First-principles data

| compound | symmetry | system | theory | net Bader charge of the Os atom in the transition state [e] | transition-state osmium magnetic moment [Bohr magnetons] | V_rel (saddle point) [Å³] | minimum Os-Si distance at the transition state [Å] | minimum Os-Ru distance at the transition state [Å] |
|---|---|---|---|---|---|---|---|---|
| ruthenium monosilicide | Pm-3m | Os interstitial migration | r2SCAN | -1.44 | 0 | 30.6 | 2.16 | 2.27 |